We ran PBEsol on Pb2LaCsO6 (P4/mmm, No. 123) and found that its density of states within about 0.2 eV of the Fermi energy is 0.204 states/eV per atom.

When Zr3S3Se2Te (P3m1) is calculated with r2SCAN+rVV10, the density of states within about 0.2 eV of the Fermi energy is 0.186 states/eV per atom.

We ran PBEsol on Co7Sn (Fm-3m) (remark: doubtful) and found that its density of states within about 0.2 eV of the Fermi energy is 1.313 states/eV per atom.

When ScAgNiGa (P63mc) is calculated with r2SCAN, the density of states within about 0.2 eV of the Fermi energy is 0.522 states/eV per atom.